Computed values

crystal	space group	case	method	remark	density of states within about 0.4 eV of the Fermi level [states/eV per atom]
W3NbS8	Pm, No. 6	-	r2SCAN+D3(BJ)	-	0.372
Ru2NbTi	Fm-3m, No. 225	Ag-on-Ru substitution, 1 in 16	LDA	doubtful	0.857
Li18Si7Ge	P3m1, No. 156	-	r2SCAN	-	0.194
In2NAs	R3m, No. 160	Sn-on-In substitution (3-fold site), 25% Sn	PBEsol	-	0.268